At the mTASK level, Al₄BAs₅ [I-4m2, tetragonal] shows an average electron effective mass of 0.28 m0.
According to GLLB-SC, half-Heusler PbPdZr has an average electron effective mass of 0.41 m0.
According to r²SCAN, C₈H₈BrNO₂ [P2₁, monoclinic] (under +2.25% shear between [100] and [010]) has an average electron effective mass of 4.33 m0.
According to HSE, AlNF [C2/m, monoclinic] (in the InNF lattice) has an average electron effective mass of 0.62 m0.
At the r²SCAN level, KVBr6 [F-43m] (remark: doubtful) shows an average electron effective mass of 1.34 m0.
At the r²SCAN level, Ag₂MgSiTe₄ [I-42m, tetragonal] (-1.5% uniaxial strain parallel to [110]) shows an average electron effective mass of 0.15 m0.
According to GGA-PBEsol, Al₆GaIn₃As₆Sb₄ [C2, monoclinic] (+2% strain along [100], no Poisson relaxation) has an average electron effective mass of 0.05 m0.
According to r²SCAN, AlAgSiO₄ [I-4, tetragonal] has an average electron effective mass of 0.55 m0.
At the HSE level, C₅FeS₅ [C2/c, monoclinic] (at a pressure of 4 GPa) shows an average electron effective mass of 3.64 m0.
According to r²SCAN, Hg₂Zn₃MgTe₆ [C2, monoclinic] (+1.6% biaxial strain parallel to (001)) has an average electron effective mass of 0.09 m0.
At the optPBE-vdW level, AsS₂ [C2/m, monoclinic] (+2% strain along [010], no Poisson relaxation) shows an average electron effective mass of 0.58 m0.
At the r²SCAN level, PtLaSbO₆ [P-31c, trigonal] shows an average electron effective mass of 2.57 m0.
According to r2SCAN+D3(BJ), C₄H₆I₂N₂Zn [Cmcm, orthorhombic] (at a pressure of 4 GPa) has an average electron effective mass of 1.50 m0.
According to GFN1-xTB (tight binding), C4Si [R3m] (-2.4% uniaxial strain along [0001]) has an average electron effective mass of 0.73 m0.
According to HSE, ordered Ba₀.₅Sr₀.₅Cl₂ [P4/mmm, tetragonal] has an average electron effective mass of 0.48 m0.
At the GLLB-SC level, S [P2₁/c, monoclinic] (at a pressure of 8 GPa) (remark: doubtful) shows an average electron effective mass of 0.85 m0.